Crystal; Space group; Functional; Remark; Formation energy [eV per atom]; measured
SbO2; I4_1/amd; PBE+D3; doubtful: it includes the strain energy of another functional's geometry; -1.14; Sb2O4 (phase not stated): formation enthalpy = -907.5 kJ/mol, or -1.568 eV/atom (298 K)